Relaxed structures from a DFT study of Ni(EtCp)2 adsorbed on Ni/Si-terminated NiSi(010) (axes b < a < c)

They can include metastable forms and reference structures, such as a clean host or a free molecule. Learned potentials proposed many of the starting structures, and made any amorphous part.

A slab (C14H18Ni61Si60), relaxed in rev-vdW-DF2 with the first 48 atoms held:
153
Lattice="15.2252 0 0 -4.7476 11.3801 0 0 0 27.5" pbc="T T F"
Ni 6.304 1.151 6
Ni 13.917 1.151 6
Ni 0.941 2.584 6
Ni 8.554 2.584 6
Si 3.21 2.788 6
Si 10.822 2.788 6
Si -1.292 3.429 6
Si 6.32 3.429 6
Ni 2.184 4.944 6
Ni 9.797 4.944 6
Ni 4.434 6.378 6
Ni 12.046 6.378 6
Si -0.91 6.582 6
Si 6.702 6.582 6
Si 2.2 7.222 6
Si 9.813 7.222 6
Ni -1.936 8.738 6
Ni 5.677 8.738 6
Ni 0.314 10.171 6
Ni 7.926 10.171 6
Si 2.582 10.375 6
Si 10.195 10.375 6
Si -1.92 11.015 6
Si 5.693 11.015 6
Si 4.785 0.365 7.682
Si 12.397 0.365 7.682
Si 0.283 1.005 7.682
Si 7.895 1.005 7.682
Ni 2.552 1.209 7.682
Ni 10.164 1.209 7.682
Ni 4.801 2.643 7.682
Ni 12.414 2.643 7.682
Si 0.665 4.158 7.682
Si 8.277 4.158 7.682
Si 3.775 4.798 7.682
Si 11.388 4.798 7.682
Ni -1.569 5.003 7.682
Ni 6.044 5.003 7.682
Ni 0.681 6.436 7.682
Ni 8.294 6.436 7.682
Si 4.157 7.952 7.682
Si 11.77 7.952 7.682
Si -0.345 8.592 7.682
Si 7.268 8.592 7.682
Ni 1.924 8.796 7.682
Ni 9.537 8.796 7.682
Ni -3.439 10.229 7.682
Ni 4.174 10.229 7.682
Si 3.168 2.817 9.306
Si 6.362 3.377 9.308
Si 6.666 6.614 9.317
Si 9.849 7.187 9.313
Si 10.148 10.409 9.303
Si -1.888 10.978 9.307
Ni 6.323 1.109 9.391
Ni 13.886 1.164 9.357
Ni 8.571 2.55 9.367
Ni 0.905 2.6 9.352
Si 10.837 2.765 9.377
Si -1.317 3.441 9.377
Ni 9.81 4.915 9.354
Ni 2.152 4.959 9.372
Ni 4.4 6.393 9.383
Ni 12.067 6.352 9.356
Si -0.878 6.558 9.402
Si 2.162 7.231 9.384
Ni -1.928 8.705 9.353
Ni 5.651 8.743 9.374
Ni 0.321 10.149 9.36
Ni 7.898 10.178 9.358
Si 2.595 10.352 9.375
Si 5.67 11.019 9.376
Ni 2.544 1.209 10.912
Ni 4.787 2.646 10.931
Ni 6.071 4.973 10.908
Ni 8.294 6.439 10.927
Ni 9.561 8.786 10.937
Ni -3.464 10.241 10.9
Si 4.724 0.382 11
Si 0.29 0.993 11.002
Si 8.267 4.171 11.005
Si 3.8 4.75 10.985
Si 11.741 7.961 10.996
Si 7.308 8.57 11.006
Si 12.426 0.371 11.084
Si 7.917 0.975 11.112
Ni 10.187 1.18 11.094
Ni 12.392 2.654 11.098
Si 0.676 4.18 11.082
Si 11.39 4.816 11.078
Ni -1.557 4.981 11.102
Si 4.127 7.969 11.094
Si -0.354 8.612 11.08
Ni 1.917 8.793 11.082
Ni 4.154 10.234 11.104
Ni 0.655 6.479 11.186
Ni 6.204 1.158 12.521
Ni 4.494 6.265 12.483
Ni -2.063 8.798 12.55
Ni 13.97 1.068 12.601
Ni 0.999 2.508 12.56
Ni 8.469 2.608 12.577
Si 6.327 3.449 12.633
Ni 2.239 4.889 12.562
Ni 9.709 4.984 12.573
Ni 11.937 6.417 12.594
Si 6.745 6.57 12.633
Ni 5.73 8.633 12.559
Ni 8.015 10.081 12.569
Ni 0.123 10.229 12.577
Si 5.864 10.876 12.644
Si 3.256 2.822 12.665
Si 10.703 2.909 12.671
Si -1.157 3.32 12.681
Si -1.068 6.717 12.687
Si 9.801 7.272 12.666
Si 2.418 10.406 12.717
Si 10.288 10.4 12.671
Si -2.017 11.1 12.674
Si 2.352 7.189 12.767
C 2.363 8.134 14.49
C 2.741 9.649 14.509
H 6.102 0.88 14.768
H 3.786 9.823 14.808
H 3.138 7.542 15.009
C 1.048 8.099 15.225
H 0.425 7.202 15.255
H 8.537 0.814 15.357
C 0.54 9.426 15.42
C 1.71 10.27 15.428
H -0.491 9.719 15.627
C 6.429 0.362 15.709
C 7.768 0.961 16.133
H 4.973 8.084 16.187
H 7.674 2.045 16.295
H 5.645 0.58 16.451
H 5.869 6.613 16.613
H 3.453 6.121 16.853
Ni 1.63 8.927 16.94
C 5.204 7.391 17.012
H 8.132 0.501 17.064
C 3.937 6.773 17.602
H 5.765 7.955 17.771
C 2.932 7.767 18.111
H 4.052 9.708 18.199
H 4.217 6.1 18.433
H 1.083 6.507 18.352
C 3.13 9.156 18.363
C 1.56 7.48 18.451
C 1.902 9.709 18.88
C 0.948 8.662 18.967
H 1.746 10.746 19.167
H -0.08 8.754 19.307

A slab (C14H18Ni61Si60), relaxed in rev-vdW-DF2 with the first 48 atoms held:
153
Lattice="15.2252 0 0 -4.7476 11.3801 0 0 0 27.5" pbc="T T F"
Ni 6.304 1.151 6
Ni 13.917 1.151 6
Ni 0.941 2.584 6
Ni 8.554 2.584 6
Si 3.21 2.788 6
Si 10.822 2.788 6
Si -1.292 3.429 6
Si 6.32 3.429 6
Ni 2.184 4.944 6
Ni 9.797 4.944 6
Ni 4.434 6.378 6
Ni 12.046 6.378 6
Si -0.91 6.582 6
Si 6.702 6.582 6
Si 2.2 7.222 6
Si 9.813 7.222 6
Ni -1.936 8.738 6
Ni 5.677 8.738 6
Ni 0.314 10.171 6
Ni 7.926 10.171 6
Si 2.582 10.375 6
Si 10.195 10.375 6
Si -1.92 11.015 6
Si 5.693 11.015 6
Si 4.785 0.365 7.682
Si 12.397 0.365 7.682
Si 0.283 1.005 7.682
Si 7.895 1.005 7.682
Ni 2.552 1.209 7.682
Ni 10.164 1.209 7.682
Ni 4.801 2.643 7.682
Ni 12.414 2.643 7.682
Si 0.665 4.158 7.682
Si 8.277 4.158 7.682
Si 3.775 4.798 7.682
Si 11.388 4.798 7.682
Ni -1.569 5.003 7.682
Ni 6.044 5.003 7.682
Ni 0.681 6.436 7.682
Ni 8.294 6.436 7.682
Si 4.157 7.952 7.682
Si 11.77 7.952 7.682
Si -0.345 8.592 7.682
Si 7.268 8.592 7.682
Ni 1.924 8.796 7.682
Ni 9.537 8.796 7.682
Ni -3.439 10.229 7.682
Ni 4.174 10.229 7.682
Ni 6.322 1.124 9.345
Si 3.163 2.837 9.29
Si 6.376 3.398 9.303
Si 6.662 6.616 9.322
Si 9.836 7.178 9.311
Si 10.134 10.415 9.292
Si -1.87 10.952 9.285
Ni 13.878 1.176 9.354
Ni 0.901 2.6 9.356
Ni 8.574 2.562 9.367
Si 10.841 2.761 9.384
Si -1.319 3.466 9.408
Ni 9.815 4.911 9.365
Ni 2.158 4.958 9.36
Ni 12.063 6.346 9.373
Ni 4.395 6.398 9.399
Si -0.896 6.536 9.387
Si 2.175 7.237 9.379
Ni -1.919 8.689 9.38
Ni 5.64 8.747 9.372
Ni 0.333 10.132 9.367
Ni 7.883 10.182 9.354
Si 2.597 10.352 9.381
Si 5.657 11.027 9.384
Ni 2.556 1.192 10.843
Ni 4.806 2.649 10.871
Ni 6.063 4.988 10.932
Ni 8.281 6.455 10.945
Ni 9.532 8.792 10.908
Ni -3.468 10.251 10.875
Si 4.752 0.392 10.972
Si 0.29 0.964 10.976
Si 8.265 4.183 11.018
Si 3.798 4.742 11.004
Si 11.716 7.977 10.981
Si 7.279 8.582 11.01
Si 12.415 0.367 11.084
Si 7.881 1.041 11.093
Ni 10.172 1.184 11.112
Ni 12.395 2.65 11.114
Si 0.71 4.159 11.1
Si 11.422 4.818 11.093
Ni 0.679 6.435 11.086
Si 4.123 7.971 11.12
Si -0.338 8.575 11.101
Ni 1.923 8.771 11.118
Ni 4.132 10.253 11.118
Ni -1.514 4.981 11.205
Ni 1.045 2.43 12.529
Ni 4.457 6.274 12.527
Ni -2.078 8.832 12.492
Ni 13.988 1.016 12.596
Ni 6.155 1.233 12.57
Ni 8.454 2.631 12.599
Ni 2.286 4.733 12.617
Ni 9.73 5.013 12.561
Ni 11.982 6.449 12.568
Si 6.724 6.593 12.64
Ni 5.707 8.652 12.585
Ni 7.992 10.082 12.57
Ni 0.177 10.235 12.557
Si 2.4 10.534 12.643
Si -1.95 11.124 12.631
Si 3.343 2.657 12.661
Si 10.689 2.923 12.675
Si -1.114 3.25 12.665
Si 6.321 3.503 12.672
Si 2.25 7.045 12.728
Si 9.84 7.303 12.664
Si 10.284 10.334 12.662
Si 5.839 10.897 12.677
Si -0.969 6.763 12.756
C -0.019 6.802 14.468
C 1.465 7.282 14.521
H 4.155 6.563 14.781
H 1.572 8.323 14.864
H -0.661 7.503 15.032
H -0.8 4.745 15.087
C 0.042 5.442 15.118
C 1.404 5.022 15.299
C 2.147 6.255 15.405
H 1.76 4.005 15.463
C 3.604 6.376 15.739
H 4.191 4.281 15.775
H -2.528 6.155 15.935
H 3.763 7.297 16.328
C 4.224 5.167 16.429
H 11.349 7.121 16.565
H 5.279 5.358 16.671
Ni 0.774 5.962 16.877
C 12.253 6.565 16.854
H -1.735 8.342 16.96
H 3.695 4.921 17.362
H 11.937 5.717 17.48
C -1.994 7.477 17.596
C -0.724 6.823 18.063
H 0.721 8.537 18.081
C 0.521 7.484 18.274
H -1.293 4.664 18.393
C -0.537 5.443 18.449
H -2.505 7.904 18.478
C 1.466 6.521 18.771
C 0.795 5.272 18.919
H 2.506 6.722 19.017
H 1.238 4.342 19.266

A slab (C14H18Ni61Si60), relaxed in rev-vdW-DF2 with the first 48 atoms held:
153
Lattice="15.2252 0 0 -4.7476 11.3801 0 0 0 27.5" pbc="T T F"
Ni 6.304 1.151 6
Ni 13.917 1.151 6
Ni 0.941 2.584 6
Ni 8.554 2.584 6
Si 3.21 2.788 6
Si 10.822 2.788 6
Si -1.292 3.429 6
Si 6.32 3.429 6
Ni 2.184 4.944 6
Ni 9.797 4.944 6
Ni 4.434 6.378 6
Ni 12.046 6.378 6
Si -0.91 6.582 6
Si 6.702 6.582 6
Si 2.2 7.222 6
Si 9.813 7.222 6
Ni -1.936 8.738 6
Ni 5.677 8.738 6
Ni 0.314 10.171 6
Ni 7.926 10.171 6
Si 2.582 10.375 6
Si 10.195 10.375 6
Si -1.92 11.015 6
Si 5.693 11.015 6
Si 4.785 0.365 7.682
Si 12.397 0.365 7.682
Si 0.283 1.005 7.682
Si 7.895 1.005 7.682
Ni 2.552 1.209 7.682
Ni 10.164 1.209 7.682
Ni 4.801 2.643 7.682
Ni 12.414 2.643 7.682
Si 0.665 4.158 7.682
Si 8.277 4.158 7.682
Si 3.775 4.798 7.682
Si 11.388 4.798 7.682
Ni -1.569 5.003 7.682
Ni 6.044 5.003 7.682
Ni 0.681 6.436 7.682
Ni 8.294 6.436 7.682
Si 4.157 7.952 7.682
Si 11.77 7.952 7.682
Si -0.345 8.592 7.682
Si 7.268 8.592 7.682
Ni 1.924 8.796 7.682
Ni 9.537 8.796 7.682
Ni -3.439 10.229 7.682
Ni 4.174 10.229 7.682
Si 10.757 2.833 9.288
Si -1.24 3.364 9.284
Ni 2.204 4.915 9.345
Si -0.96 6.63 9.285
Si 2.26 7.186 9.296
Si 2.542 10.416 9.318
Si 5.718 10.965 9.307
Ni 13.938 1.099 9.383
Ni 6.266 1.164 9.37
Ni 0.961 2.544 9.369
Ni 8.506 2.597 9.355
Si 3.226 2.763 9.382
Si 6.281 3.444 9.387
Ni 9.755 4.97 9.36
Ni 4.458 6.352 9.368
Ni 12.004 6.392 9.354
Si 6.726 6.551 9.391
Si 9.779 7.259 9.409
Ni 5.697 8.701 9.369
Ni -1.965 8.752 9.357
Ni 7.944 10.136 9.371
Ni 0.275 10.196 9.4
Si 10.211 10.327 9.39
Si -1.948 11.031 9.381
Ni -1.564 4.989 10.839
Ni 10.156 1.204 10.891
Ni 12.386 2.662 10.861
Ni 0.688 6.443 10.862
Ni 1.946 8.783 10.911
Ni 4.156 10.25 10.944
Si 12.343 0.387 10.977
Si 7.901 0.993 11.011
Si 0.63 4.189 10.969
Si 11.401 4.755 10.977
Si 4.142 7.977 11.014
Si -0.314 8.527 10.981
Si 4.753 0.387 11.123
Si 0.289 0.979 11.113
Ni 2.553 1.185 11.118
Ni 4.758 2.668 11.124
Si 8.295 4.156 11.091
Si 3.759 4.837 11.098
Ni 6.052 4.975 11.124
Ni 8.272 6.443 11.132
Si 11.815 7.95 11.093
Si 7.303 8.617 11.102
Ni -3.444 10.223 11.096
Ni 9.59 8.771 11.21
Ni 13.766 1.25 12.49
Ni 12.167 6.226 12.534
Ni 0.338 10.05 12.508
Ni 6.335 1.052 12.597
Ni 8.629 2.485 12.57
Ni 0.799 2.655 12.551
Si 3.019 2.958 12.643
Si -1.331 3.542 12.626
Ni 9.878 4.792 12.596
Ni 2.023 5.039 12.571
Ni 4.321 6.431 12.601
Si 10.011 7.022 12.645
Ni -1.823 8.521 12.589
Ni 5.602 8.816 12.557
Ni 7.859 10.254 12.578
Si 2.599 10.369 12.645
Si 10.926 2.728 12.661
Si 6.471 3.297 12.682
Si -0.756 6.453 12.673
Si 6.552 6.723 12.677
Si 2.191 7.314 12.672
Si -1.863 10.82 12.722
Si 5.713 11.11 12.658
Si 10.138 10.548 12.782
C -4.166 10.757 14.528
C -2.656 11.152 14.477
H 2.26 0.831 14.737
H 9.6 8.117 14.818
H -0.021 0.213 14.928
H 8.276 10.227 15.101
C -2.008 10.178 15.427
C 11.024 9.562 15.461
H -0.923 10.138 15.549
C -2.872 9.055 15.645
C 9.781 8.762 15.713
H 0.579 2.215 15.78
H -2.592 8.05 15.963
C 8.521 9.584 15.967
H 7.654 8.93 16.137
H 1.273 3.801 16.162
H 9.965 8.059 16.541
C 0.939 2.852 16.605
H 2.952 2.055 16.723
H 8.644 10.24 16.842
Ni -3.181 10.392 17.014
H 0.079 3.07 17.256
C 2.074 2.185 17.381
H 14.711 0.757 17.877
C 1.721 0.862 18
C 0.424 0.306 18.191
H 2.411 2.867 18.183
H 3.741 0.032 18.547
C -2.088 11.292 18.549
C -4.187 10.421 18.869
C -2.807 10.202 19.123
H 10.22 9.763 19.153
H -2.372 9.335 19.613

A slab (C14H18Ni61Si60), relaxed in rev-vdW-DF2 with the first 48 atoms held:
153
Lattice="15.2252 0 0 -4.7476 11.3801 0 0 0 27.5" pbc="T T F"
Ni 6.304 1.151 6
Ni 13.917 1.151 6
Ni 0.941 2.584 6
Ni 8.554 2.584 6
Si 3.21 2.788 6
Si 10.822 2.788 6
Si -1.292 3.429 6
Si 6.32 3.429 6
Ni 2.184 4.944 6
Ni 9.797 4.944 6
Ni 4.434 6.378 6
Ni 12.046 6.378 6
Si -0.91 6.582 6
Si 6.702 6.582 6
Si 2.2 7.222 6
Si 9.813 7.222 6
Ni -1.936 8.738 6
Ni 5.677 8.738 6
Ni 0.314 10.171 6
Ni 7.926 10.171 6
Si 2.582 10.375 6
Si 10.195 10.375 6
Si -1.92 11.015 6
Si 5.693 11.015 6
Si 4.785 0.365 7.682
Si 12.397 0.365 7.682
Si 0.283 1.005 7.682
Si 7.895 1.005 7.682
Ni 2.552 1.209 7.682
Ni 10.164 1.209 7.682
Ni 4.801 2.643 7.682
Ni 12.414 2.643 7.682
Si 0.665 4.158 7.682
Si 8.277 4.158 7.682
Si 3.775 4.798 7.682
Si 11.388 4.798 7.682
Ni -1.569 5.003 7.682
Ni 6.044 5.003 7.682
Ni 0.681 6.436 7.682
Ni 8.294 6.436 7.682
Si 4.157 7.952 7.682
Si 11.77 7.952 7.682
Si -0.345 8.592 7.682
Si 7.268 8.592 7.682
Ni 1.924 8.796 7.682
Ni 9.537 8.796 7.682
Ni -3.439 10.229 7.682
Ni 4.174 10.229 7.682
Si 3.168 2.817 9.306
Si 6.362 3.376 9.309
Si 6.666 6.613 9.318
Si 9.849 7.187 9.313
Si 10.147 10.408 9.302
Si -1.887 10.978 9.307
Ni 6.323 1.108 9.391
Ni 13.886 1.163 9.357
Ni 8.571 2.549 9.367
Ni 0.905 2.599 9.352
Si 10.836 2.765 9.377
Si -1.317 3.44 9.376
Ni 9.81 4.915 9.354
Ni 2.153 4.959 9.372
Ni 4.4 6.393 9.383
Ni 12.067 6.352 9.356
Si -0.878 6.558 9.402
Si 2.163 7.231 9.384
Ni -1.928 8.705 9.354
Ni 5.651 8.743 9.374
Ni 0.322 10.149 9.359
Ni 7.898 10.178 9.358
Si 2.595 10.352 9.376
Si 5.669 11.019 9.376
Ni 2.544 1.208 10.911
Ni 4.788 2.644 10.932
Ni 6.071 4.973 10.909
Ni 8.293 6.438 10.928
Ni 9.56 8.786 10.937
Ni -3.464 10.24 10.899
Si 4.724 0.38 11.002
Si 0.29 0.992 11.002
Si 8.267 4.17 11.006
Si 3.801 4.748 10.985
Si 11.74 7.96 10.995
Si 7.307 8.57 11.006
Si 12.425 0.37 11.084
Si 7.916 0.974 11.112
Ni 10.187 1.18 11.094
Ni 12.391 2.653 11.097
Si 0.675 4.179 11.081
Si 11.389 4.814 11.078
Ni -1.557 4.979 11.101
Si 4.128 7.969 11.094
Si -0.353 8.614 11.081
Ni 1.917 8.793 11.081
Ni 4.153 10.233 11.106
Ni 0.655 6.478 11.184
Ni 6.205 1.155 12.523
Ni 4.493 6.264 12.483
Ni -2.065 8.798 12.548
Ni 13.97 1.067 12.6
Ni 0.999 2.507 12.559
Ni 8.47 2.606 12.578
Si 6.327 3.446 12.634
Ni 2.239 4.886 12.56
Ni 9.71 4.983 12.573
Ni 11.936 6.416 12.593
Si 6.744 6.571 12.633
Ni 5.73 8.634 12.56
Ni 8.014 10.081 12.569
Ni 0.122 10.229 12.582
Si 5.863 10.876 12.645
Si 3.257 2.82 12.665
Si 10.704 2.908 12.672
Si -1.158 3.319 12.681
Si -1.07 6.716 12.683
Si 9.801 7.272 12.666
Si 2.418 10.402 12.72
Si 10.288 10.4 12.67
Si -2.019 11.1 12.673
Si 2.351 7.184 12.762
C 2.347 8.124 14.486
C 2.73 9.638 14.512
H 6.092 0.875 14.774
H 3.772 9.807 14.823
H 3.113 7.529 15.014
H 0.397 7.196 15.224
C 1.022 8.092 15.203
H 8.522 0.797 15.366
C 0.515 9.42 15.393
C 1.69 10.258 15.423
H -0.517 9.716 15.589
C 6.414 0.349 15.712
C 7.755 0.936 16.145
H 7.667 2.018 16.322
H 4.915 7.84 16.258
H 5.628 0.566 16.454
H 5.665 6.29 16.687
H 3.208 6.009 16.844
Ni 1.579 8.911 16.929
H 8.119 0.46 17.067
C 5.057 7.119 17.078
C 3.723 6.605 17.619
H 5.64 7.621 17.864
C 2.795 7.677 18.115
H 4.053 9.532 18.177
C 3.094 9.05 18.349
H 3.917 5.898 18.446
H 0.861 6.554 18.379
C 1.406 7.493 18.463
C 1.908 9.698 18.854
C 0.881 8.722 18.96
H 1.826 10.748 19.125
H -0.136 8.894 19.3
